With r2SCAN, we obtain for Pt₅B₂ [C2/c, no. 15] a formation enthalpy of -0.2 eV per atom.

Calculations on YRu3B2 [P6/mmm] with r2SCAN yield a formation enthalpy of -0.5 eV per atom.